Task: estimate the r²SCAN+rVV10 result for AsH$_3$ adsorbate on the Ti-terminated face of bare TiN(111) (intact molecule, surface coverage 1.08 nm^-2) (remark: this method missed its lab check; the slab's magnetism is unchecked; the slab's magnetism is probably much exaggerated; at best metastable, as a reacted form is lower in r2SCAN+rVV10).
Answer: adsorption energy (negative if bound) -1.02 eV

Task: estimate the RPBE-D3//r²SCAN+rVV10 result for N$_2$H$_4$ on Si(110) terminated by one H atom per surface Si atom (intact molecule, surface coverage 0.80 nm^-2) (remark: not checked against measurements).
Answer: adsorption energy (negative if bound) -0.21 eV

Task: estimate the RPBE//rev-vdW-DF2 result for adsorbed Si$_2$Cl$_6$ on CoSi(100) (mixed Co/Si termination, 13.7 Si/nm² preadsorbed) (1.17 nm² of surface per periodic cell) (remark: the same calculation in rev-vdW-DF2 missed its lab check on clean surfaces).
Answer: adsorption energy E$_{ads}$ (negative = bound) 0.42 eV

Task: estimate the optB88-vdW//rev-vdW-DF2 result for CH$_3$ adsorbed on the I-precovered Si-terminated C54-TiSi$_2$(111) surface (5.9 I/nm²) (1.36 nm² of surface per periodic cell) (remark: the same calculation in rev-vdW-DF2 missed its lab check on clean surfaces; the layer has a lower arrangement that the search missed).
Answer: adsorption energy E$_{ads}$ (negative = bound) -2.06 eV and adsorption energy relative to that on the clean surface (positive = destabilized) 0.05 eV

Q: What does optB88-vdW//rev-vdW-DF2 give for the CH$_3$OH/Ir(100) adsorption system (remark: the same calculation in rev-vdW-DF2 missed its lab check)?
A: The adsorption energy E$_{ads}$ (negative = bound) is -0.78 eV and the formation energy w.r.t. CH$_4$(g) + H$_2$O(g) + H$_2$(g) is 0.37 eV.

Q: What does r²SCAN+rVV10//rev-vdW-DF2 give for Si$_2$H$_6$ adsorbed on Si-terminated NbSi$_2$(10-12) precovered with 16.9 Nb per nm² (1.53 nm² of surface per periodic cell) (remark: the same calculation in rev-vdW-DF2 missed its lab check on clean surfaces; the surface itself rearranges; the layer rearranges into a lower form than its reference; an adsorbed state may be short-lived; it may split as it lands; the layer has a lower arrangement that the search missed; the layer is metastable)?
A: The adsorption energy E$_{ads}$ (negative = bound) is -3.14 eV.

Q: What does rev-vdW-DF2 give for Zn(C$_2$H$_5$)$_2$(ads) on C$_2$H$_5$-precovered Rh(111) with a C$_2$H$_5$ areal density of 5.0 × 10^14 cm⁻² (1.01 nm² of surface per periodic cell) (remark: this method missed its lab check on clean surfaces; an adsorbed state may be short-lived; only a state on top of the layer, and a chemisorbed one may have been missed)?
A: The adsorption energy E$_{ads}$ (negative = bound) is -0.54 eV.

Task: estimate the rev-vdW-DF2//r²SCAN+rVV10 result for SiHCl3 adsorbed on hydroxylated β-Ga2O3(010), with 5.8 terminal OH and 5.8 bridging OH per nm² (coverage 0.73 per nm², intact) (remark: not checked against measurements; at best metastable, as a reacted form is lower in r2SCAN+rVV10; a bond of the surface opens).
Answer: adsorption energy (negative if bound) -1.16 eV

Task: estimate the HSE06-D3//r²SCAN+rVV10 result for SiH(NMe2)3 adsorbed on bare wurtzite ZnO(10-10) (coverage 0.75 per nm², intact) (remark: not checked against measurements; partly dissociated, with a bond stretched by over 18%; at best metastable, as a reacted form is lower in r2SCAN+rVV10).
Answer: adsorption energy (negative if bound) -2.42 eV

Task: estimate the optB88-vdW//rev-vdW-DF2 result for Ni(CH2CHCH2)2 adsorbed on Ni-terminated δ-Ni2Si(100) (axes b < a < c) precovered with 4.8 I per nm² (1.05 nm² cell) (remark: the same calculation in rev-vdW-DF2 missed its lab check on clean surfaces; close to its periodic image, so may depend on the cell's size).
Answer: adsorption energy E$_{ads}$ (negative = bound) -1.21 eV

Task: estimate the rev-vdW-DF2 result for CoCl$_2$ adsorbed on Si-terminated CoSi$_2$(111) precovered with 10.8 H per nm² (1.12 nm² of surface per periodic cell) (remark: this method missed its lab check on clean surfaces).
Answer: adsorption energy E$_{ads}$ (negative = bound) -3.53 eV and adsorption energy relative to that on the clean surface (positive = destabilized) 0.03 eV

Task: estimate the HSE06-D3//r²SCAN+rVV10 result for SiMe3Cl adsorbed on α-quartz SiO2(10-10) with 7.6 vicinal silanols per nm² (intact molecule, surface coverage 0.76 nm^-2) (remark: the same calculation in r2SCAN+rVV10 missed its lab check).
Answer: adsorption energy (negative if bound) -0.49 eV

Task: estimate the RPBE//rev-vdW-DF2 result for C$_2$H$_4$ on the Si-terminated PtSi(011) surface (axes b < a < c) with a precoverage of 15.8 Si per nm² (1.58 nm² of surface per periodic cell) (remark: the same calculation in rev-vdW-DF2 missed its lab check on clean surfaces; the surface itself rearranges; the layer rearranges into a higher form than its reference, and a lower one may exist; the search may have missed a lower arrangement of the layer).
Answer: adsorption energy E$_{ads}$ (negative = bound) -1.12 eV and adsorption energy relative to that on the clean surface (positive = destabilized) 0.20 eV

Task: estimate the ωB97M-V//r²SCAN+rVV10 result for adsorbed SF$_6$ on clean GaAs(110) (intact molecule, surface coverage 0.74 nm^-2) (remark: the same calculation in r2SCAN+rVV10 missed its lab check; at best metastable, as a reacted form is lower in r2SCAN+rVV10).
Answer: adsorption energy (negative if bound) -0.30 eV

Q: What does RPBE//rev-vdW-DF2 give for SiH$_3$CH$_3$ on Ni/Si-terminated NiSi(111) + 1.3 iPr-amd/nm² precoverage (1.54 nm² cell, iPr-amd: N,N'-diisopropylacetamidinate) (remark: the same calculation in rev-vdW-DF2 missed its lab check on clean surfaces; an adsorbed state may be short-lived)?
A: The adsorption energy E$_{ads}$ (negative = bound) is 0.28 eV.

Task: estimate the rev-vdW-DF2 result for Al(C2H5)2(acac) adsorbed on Al/Cu-terminated η2-CuAl(001) (axes b < c < a) (acac: acetylacetonate) (remark: this method missed its lab check).
Answer: adsorption energy E$_{ads}$ (negative = bound) -2.28 eV and formation energy relative to Al(s), CH$_4$(g), H$_2$O(g) and H$_2$(g) 3.95 eV

Task: estimate the RPBE-D3//r²SCAN+rVV10 result for adsorbed BCl$_3$ on clean InAs(110) (intact molecule, surface coverage 0.64 nm^-2) (remark: the same calculation in r2SCAN+rVV10 missed its lab check).
Answer: adsorption energy (negative if bound) -0.92 eV

Task: estimate the rev-vdW-DF2 result for EtOH adsorbed on bare Ag(111) (coverage 0.87 per nm², intact) (remark: the same calculation in r2SCAN+rVV10 missed its lab check).
Answer: adsorption energy (negative if bound) -0.41 eV

Q: What does HSE06-D3//r²SCAN+rVV10 give for ZrCp(NMe2)3 adsorbed on amorphous HfO2 with 6.7 F per nm² (intact molecule, surface coverage 0.84 nm^-2) (remark: not checked against measurements; one small patch, and a learned potential made the glass; the surface is metastable, as it has a lower form)?
A: The adsorption energy (negative if bound) is -2.58 eV.

Task: estimate the r²SCAN+rVV10 result for RuO$_4$ adsorbed on chlorinated rutile TiO$_2$(110) with 2.6 terminal and 2.6 bridging Cl per nm² (intact molecule, surface coverage 0.87 nm^-2) (remark: not checked against measurements; depends on the slab's thickness).
Answer: adsorption energy (negative if bound) -1.19 eV

Task: estimate the RPBE//rev-vdW-DF2 result for SiH$_3$Br/MoSi$_2$(110) (tetragonal phase, Mo/Si-terminated) (remark: the same calculation in rev-vdW-DF2 missed its lab check).
Answer: adsorption energy E$_{ads}$ (negative = bound) -0.87 eV and formation energy w.r.t. SiH$_4$(g) + HBr(g) + H$_2$(g) -1.55 eV

Task: estimate the RPBE-D3//r²SCAN+rVV10 result for CoCp(CO)2 adsorbed on Si0.5Ge0.5(100), with OH on each dimer's Si and H on its Ge, on alternate sides of the row (coverage 0.82 per nm², intact) (remark: not checked against measurements; one random arrangement of the alloy).
Answer: adsorption energy (negative if bound) -0.65 eV

Q: What does RPBE//rev-vdW-DF2 give for Al(C2H5)3 adsorbed on Al-terminated Al3Ta(110) precovered with 7.2 CH3 per nm² (1.4 nm² cell) (remark: the same calculation in rev-vdW-DF2 missed its lab check on clean surfaces; it may split as it lands; the layer has a lower arrangement that the search missed)?
A: The adsorption energy E$_{ads}$ (negative = bound) is 0.42 eV.

Q: What does optB88-vdW//rev-vdW-DF2 give for SiF$_3$I(ads) on Mo$_5$Si$_3$(110) with Si termination (remark: the same calculation in rev-vdW-DF2 missed its lab check)?
A: The adsorption energy E$_{ads}$ (negative = bound) is -0.40 eV and the reaction energy of formation from gaseous HF, SiH$_4$, HI and H$_2$ is -5.00 eV.

Task: estimate the r²SCAN+rVV10 in VASP result for SiH2I2 adsorbed on bare hexagonal La2O3(0001) (coverage 0.83 per nm², intact) (remark: not checked against measurements; at best metastable, as a reacted form is lower in r2SCAN+rVV10).
Answer: adsorption energy (negative if bound) -1.42 eV

Task: estimate the rev-vdW-DF2//r²SCAN+rVV10 result for pyridine adsorbed on bare zinc-blende ZnS(110) (intact molecule, surface coverage 0.82 nm^-2) (remark: the same calculation in r2SCAN+rVV10 missed its lab check).
Answer: adsorption energy (negative if bound) -1.17 eV

Q: What does RPBE-D3//r²SCAN+rVV10 give for BCl$_3$ on the SrO-terminated, hydroxylated tetragonal SrTiO$_3$(001) surface (3.3 nm⁻² OH bridging two Sr atoms, 3.3 nm⁻² lattice OH) (intact molecule, surface coverage 0.83 nm^-2) (remark: not checked against measurements; the real surface's reconstruction is left out; the surface is metastable, as it has a lower form; at best metastable, as a reacted form is lower in r2SCAN+rVV10; a bond of the surface opens)?
A: The adsorption energy (negative if bound) is -2.78 eV.

Q: What does r²SCAN+rVV10//rev-vdW-DF2 give for N$_2$(ads) on Ni$_2$Al$_3$(10-11) with Al termination (remark: the same calculation in rev-vdW-DF2 missed its lab check)?
A: The adsorption energy E$_{ads}$ (negative = bound) is -1.36 eV and the E$_f$ (vs. NH$_3$(g), H$_2$(g)) is 0.63 eV.

Q: What does optB88-vdW//rev-vdW-DF2 give for N2H4 adsorbed on Ru(0001) precovered with 9.8 CO per nm² (1.02 nm² cell) (remark: the same calculation in rev-vdW-DF2 missed its lab check on clean surfaces)?
A: The adsorption energy E$_{ads}$ (negative = bound) is -2.22 eV and the adsorption energy relative to that on the clean surface (positive = destabilized) is -0.54 eV.

Task: estimate the r²SCAN+rVV10//rev-vdW-DF2 result for Al(iPr-amd)I2 adsorbed on Al/Cu-terminated θ-CuAl2(101) (iPr-amd: N,N'-diisopropylacetamidinate) (remark: the same calculation in rev-vdW-DF2 missed its lab check; some starts fell apart, so it may be short-lived).
Answer: adsorption energy E$_{ads}$ (negative = bound) -1.51 eV and E$_f$ [Al(s)/CH$_4$(g)/NH$_3$(g)/HI(g)/H$_2$(g) references] 2.47 eV

Task: estimate the optB88-vdW//rev-vdW-DF2 result for CH$_3$OH on the (321) surface of molybdenum precovered with 6.3 bromine atoms per nm² (1.11 nm² of surface per periodic cell) (remark: the same calculation in rev-vdW-DF2 missed its lab check on clean surfaces).
Answer: adsorption energy E$_{ads}$ (negative = bound) -0.81 eV and adsorption energy relative to that on the clean surface (positive = destabilized) 0.24 eV

Task: estimate the optB88-vdW//rev-vdW-DF2 result for adsorbed SiF$_3$N(CH$_3$)$_2$ on Si/Ti-terminated Ti$_5$Si$_3$(0001) (remark: the same calculation in rev-vdW-DF2 missed its lab check; the program warned about an electronic state).
Answer: adsorption energy E$_{ads}$ (negative = bound) -2.12 eV and ΔE$_{form}$ against gas-phase CH$_4$, NH$_3$, SiH$_4$, HF and H$_2$ -4.91 eV